Simulation summary

When the reaction CH3CH2I* → CH2CH2I* + H* on Rh(111) precovered with 1.9 acac per nm² (1.57 nm² cell, acac: acetylacetonate) is calculated with RPBE//rev-vdW-DF2 (remark: not checked against measurements; an adsorbed state may be short-lived), the energy of reaction with all species adsorbed separately is 0.57 eV.
When CH3OH(ads) → CH2OH(ads) + H(ads) on acetylacetonate-covered Mo(110) (2.3 ligands/nm²) (1.75 nm² cell, acac: acetylacetonate) is calculated with optB88-vdW//rev-vdW-DF2 (remark: not checked against measurements; the layer has a lower arrangement that the search missed), the energy of reaction with all species adsorbed separately is 0.19 eV.
When the elementary step CC(O)CHC(CF)O* → CC(O)CHC(C)O* + F* on the Al/Cu-terminated η2-CuAl(001) surface, with cell axes ordered b < c < a is calculated with RPBE//rev-vdW-DF2 (remark: not checked against measurements; the surface itself rearranges), the energy of reaction with all species adsorbed separately is -2.11 eV.
We ran HSE06-D3(BJ)//r2SCAN+rVV10 with a ωB97M-V cluster correction on the etch step (*Si)GeH3 + *Ge-H → *Si + *Ge + GeH4(g) (GeH4 leaving, with a neighbour's H; once the site has reacted with 2 H2) on Si0.5Ge0.5(100)(2×1) with two H per dimer (one on each atom) (at the Ge atom initially coordinated to three H at 1.53, 1.53 and 1.54 Å and one Si at 2.40 Å, breaking the 2.40 Å bond, 1.22 nm² supercell) (remark: not checked against measurements; may include the relief of strain in an etched pit; one random arrangement of the alloy) and found that its reaction energy with the products still on the surface, before desorption is 1.46 eV.
When the elementary step *CH3CH(CH3)O → *CH3CHCH3 + *O on the Si/Ti-terminated (131) facet of TiSi2 (C54 structure, a < b < c) is calculated with optB88-vdW//rev-vdW-DF2 (remark: not checked against measurements), the energy of reaction with all species adsorbed separately is -0.90 eV.
We ran rev-vdW-DF2 on the reaction HI* → H* + I* on Ru(0001) precovered with 1.3 hfac per nm² (1.59 nm² cell, hfac: hexafluoroacetylacetonate) (remark: not checked against measurements) and found that its energy of reaction with all species adsorbed separately is -2.19 eV.
We ran RPBE//r2SCAN+rVV10 on the etch step (*Ge)GeF3 + F(g) → *Ge• + GeF4(g) (F• breaking the last Ge-Ge back bond; once the site has reacted with 2 HF) on (2×1)-reconstructed Ge(100) carrying one H on every dimer atom (1.28 nm² slab cell) (remark: not checked against measurements; its electronic state is in doubt) and found that its energy of the adsorbed products relative to the separated reactants, before desorption is -3.01 eV and its reaction energy of the product desorption step is -0.26 eV.
We ran HSE06-D3(BJ)//r2SCAN+rVV10 with a ωB97M-V cluster correction on the etch step (*Si)2CF2 → the surface without it + CF2(g) (CF2 leaving; once the site has reacted with 1 F2; C in place of the reacting Si atom) on F/Si(100)-(2×1) with F-Si-Si-F dimers (A_cell = 1.18 nm²) (remark: r2SCAN+rVV10 missed its lab check on desorption) and found that its energy of reaction to form the isolated products is 3.45 eV.
We ran r2SCAN+rVV10//rev-vdW-DF2 on the reaction NiCp2* + H* → Ni(Cp)* + CpH* on Al-terminated Ni2Al3(10-11) (remark: this method puts whole depositions too far uphill) and found that its energy of reaction with all species adsorbed separately is -3.24 eV.
When the surface dissociation step CH3CH(CH3)O* + * → CH3CHCH3* + O* on Si/Ti-terminated Ti5Si3(0001) is calculated with optB88-vdW//rev-vdW-DF2 (remark: not checked against measurements; the program warned about an electronic state; an adsorbed atom has sunk below the surface), the energy of reaction with all species adsorbed separately is -2.32 eV.
When the reaction Al(N(CH3)2)2I* → Al(N(CH3)2)I* + N(CH3)2* on Al/Cu-terminated θ-CuAl2(101) is calculated with RPBE//rev-vdW-DF2 (remark: this method puts whole depositions too far uphill), the energy of reaction with all species adsorbed separately is -0.09 eV.
We ran r2SCAN+rVV10//rev-vdW-DF2 on the decomposition of the OH adsorbate to H and O adatoms on mixed Al/Ru-terminated RuAl(110) (remark: not checked against measurements; the slab's lower magnetic state isn't used) and found that its energy of reaction with all species adsorbed separately is -0.80 eV.
We ran RPBE//r2SCAN+rVV10 on the reaction O-H* + O-WCl4* → (O)2WCl3* + HCl (later ligand exchange; following O-H* + WCl5 → O-WCl4* + HCl; the grafted W is bonded to one O and one OH of the surface) on amorphous InGaZnO4 with a surface OH concentration of 6.9 per nm² (in-plane supercell area 1.16 nm²) (remark: not checked against measurements; charge probably enters the slab's conduction band, so it's sensitive to the k-mesh and method; may be largely strain; one patch of a glass that a learned potential made; other bonds change too; the initial surface has a lower form; the reference surface relaxed to a lower form; the starting fragment isn't quite the equation's) and found that its reaction energy with products at infinite separation is -0.89 eV.
We ran optB88-vdW//rev-vdW-DF2 on NH* → H* + N* on Al-terminated NiAl(100) (remark: not checked against measurements) and found that its energy of reaction with all species adsorbed separately is -0.27 eV.
We ran optB88-vdW//rev-vdW-DF2 on the reaction CN* → C* + N* on Co/Si-terminated CoSi2(110) (remark: not checked against measurements) and found that its energy of reaction with all species adsorbed separately is 0.24 eV.